Simulation summary

| Compound | Symmetry | System | expt. | Method | Remark | Static dielectric constant |
|---|---|---|---|---|---|---|
| rhombohedral Sr2BN2Br | R-3m | -1% biaxial strain parallel to (0001) | - | PBEsol | - | 8 |
| B4 ZnO | - | - | static permittivity 8.2 (infrared value, clamped) | PBE | doubtful | 11 |
| antifluorite K2O | Fm-3m | -1.6% uniaxial strain along [111] | unstrained K2O (Fm-3m): static permittivity 16 (at 450 MHz) | PBEsol | - | 9 |
| rhombohedral CdSrF4 | R-3m | under 12 GPa pressure | - | PBEsol | - | 6 |
| trigonal ZnCdMg2O4 | P3m1 | +1.2% biaxial strain parallel to (11-20) | - | PBE | doubtful | 9 |
| rock-salt CaTe | Fm-3m | - | - | PBEsol | - | 12 |
| Sc2InN3 | P-3m1 | -1% biaxial strain in the (10-10) plane | - | r2SCAN | - | 39 |
| LaCuOS | P4/nmm | +1.5% biaxial strain in the (110) plane | - | PBE | - | 27 |
| orthorhombic CaCl2 | Pnnm | - | static permittivity 10.5 (deformed rutile) | PBEsol | - | 7 |
| trigonal AlBN2 | P3m1 | (0001) biaxial strain, ε∥ = +2%, ε⊥ = 0 | - | PBEsol | - | 11 |
| trigonal ordered Sc0.5Al0.5N | P3m1 | -1.5% biaxial strain parallel to (0001) | - | PBE | - | 12 |
| rhombohedral AlYO3 | R32 | -3% [0001] uniaxial strain, lateral dimensions fixed | unstrained AlYO3 (orthorhombic, Pnma): static permittivity 16 (at 1 MHz) | PBEsol | - | 18 |
| hexagonal MgSe | P63mc | fixed MgS cell | - | PBE | - | 6 |
| CsCl-type CsBr | Pm-3m | - | static permittivity 6.66 (290 K) | PBEsol | - | 8 |
| defect chalcopyrite Ga2ZnTe4 | - | - | - | PBEsol | doubtful | 14 |
| cubic HfO2 | Fm-3m | - | static permittivity 22 (single crystal, 298 K, stabilized with 15% yttria) | PBEsol | doubtful: two programs disagree under PBEsol | 37 |
| BaTiO3 | Amm2 | -1.5% biaxial strain in the (010) plane | unstrained BaTiO3 (orthorhombic, Amm2): static permittivity 800 (213 to 268 K, approximate, below 1e8 Hz) | PBEsol | - | 90 |
| CaMg2Sb2 | P-3m1 | -1.2% uniaxial strain along [1-100] | - | PBE | - | 17 |
| InVC2 | P63mc | - | - | PBEsol | doubtful | 32 |
| wurtzite ZnS | - | (0001) biaxial strain, ε∥ = -1.5%, ε⊥ = 0 | unstrained ZnS (sphalerite, F-43m): static permittivity 8.3 (at 10^12 Hz) | PBE | - | 9 |
| trigonal SnLi2N2 | P-3m1 | +1.5% [0001] uniaxial strain, lateral dimensions fixed | - | PBEsol | - | 17 |
| tetragonal ordered Hf0.25Zr0.75O2 | P-42m | - | - | PBEsol | - | 54 |
| orthorhombic SbTaO4 | Pmn21 | - | - | PBEsol | - | 76 |
| orthorhombic Al2InPAs2 | Imm2 | +1.2% biaxial strain parallel to (010) | - | PBE | doubtful | 13 |
| Y2ScAlO6 | P-6m2 | at 9 GPa | - | PBEsol | - | 17 |
| hexagonal La2O3 | P-3m1 | - | static permittivity 30 (approximate value) | PBE | - | 31 |
| rock salt MgS | - | under +3.6% shear between [001] and [110] | unstrained MgS (rock salt, Fm-3m): static permittivity 11 | PBE | - | 16 |
| α-quartz SiO2 | P3221 | (0001) biaxial strain, ε∥ = +2%, ε⊥ = 0 | unstrained SiO2 (quartz, P3121): static permittivity 4.5 (approximate) | PBE | - | 5 |
| GeSi5N8 | R-3m | -2% biaxial strain in the (0001) plane | - | PBEsol | - | 13 |
| tetragonal CeO2 | P42/mnm | - | CeO2 (Fm-3m): static permittivity 26 (bulk) | PBE | - | 27 |
| rhombohedral Al2PBr | R3m | - | - | PBE+D3(BJ) | doubtful | 19 |
| anti-Ruddlesden-Popper Ca4Sb2O | - | - | - | PBEsol | doubtful | 28 |